Computed values

| formula | symmetry | theory | result |
|---|---|---|---|
| monoclinic BaInO6SrW | C2/c, #15 | r2SCAN+U | shear modulus G 66.9 GPa; Young's modulus of elasticity 176 GPa; Poisson's ratio 0.31; volumetric mass density 7.45 g/cm³; B 158 GPa; universal elastic anisotropy index 0.07 |
| tetragonal CeF2LaS2 | P4mm, #99 | r2SCAN | hole effective mass mh* in the (001) plane 4.1 m₀ |
| rhombohedral O3PbZr | R-3, #148 | r2SCAN+rVV10 | theoretical minimum direct band gap 3.91 eV; theoretical E_gap with SO coupling 3.00 eV |
| rhombohedral Bi3InO6 | R-3, #148 | r2SCAN | pressure coefficient of the band gap dE_g/dP -43.3 meV/GPa; theoretical V(dE_g/dV) 3.02 eV; theoretical direct-gap volume deformation potential aV 2.61 eV; B 69.8 GPa |
| rhombohedral MgNZr2 | R3m, #160 | r2SCAN | average imaginary part of the interband relative permittivity (800–2500 nm) 23 |
| Cu2MnGe | P4/mmm | r2SCAN with spin–orbit coupling | magnetocrystalline anisotropy coefficient 0.56 MJ/m³; MCA energy 0.18 meV per magnetic atom |
| trigonal F9Hg2MgRb3 | P-3m1, #164 | r2SCAN | average electron effective mass 0.51 m₀ |
| tetragonal AsCuOY | P4/nmm, #129 | r2SCAN | average volume per atom 16.3 A^3/atom |
| BaPb2Cl6 | P-31m | r2SCAN shifted to the HSE06 gap with spin–orbit coupling | real part of the refractive index at 589 nm with the electric field perpendicular to c 1.96; c-axis refractive index at 589 nm 1.91 |
| triclinic BiF6O2 | P-1, #2 | r2SCAN+rVV10 shifted to the HSE06 gap | direct absorption edge (α = 1 μm⁻¹) 2.96 eV; theoretical onset energy in excess of the band gap Eg 0.00 eV; direct absorption edge (α = 10 μm⁻¹) 3.45 eV; direct absorption coefficient at 589 nm 0.00 per μm; ideal solar cell efficiency for a 0.5 μm thick absorber with direct absorption only 3.4 % |
| NaAgMoO4 | Pnma | r2SCAN | average volume per atom 14.6 A^3/atom |
| Rh12GaB6 | Im-3 | r2SCAN | number of 2p electrons per boron atom in filled states 2.3; barycentre of the filled part of the B 2p band referenced to the Fermi energy -5.52 eV |